Simulation summary

Mg<sub>4</sub>VO<sub>5</sub> (001) (I4/m) was studied in r2SCAN+U, where its adsorption energy of H2O on a metal or metalloid ion equals -0.68 eV, its adsorption energy of CO on a metal or metalloid ion equals -1.26 eV and its adsorption energy of CO on a metal or metalloid ion less that of H2O equals -0.58 eV.
Within DFT (r2SCAN), Fe<sub>3</sub>Sn<sub>7</sub> (Im-3m) is found to have a bulk modulus of 59 GPa.
AgInTe<sub>2</sub> (silver indium ditelluride) (I-42d) was studied in DFT (r2SCAN), where its energy of the cheapest swap of two unlike atoms equals 0.83 eV.
The (110) surface of SrB4 (P4/mbm) was studied in r2SCAN+rVV10, where its surface energy equals 2.02 J/m².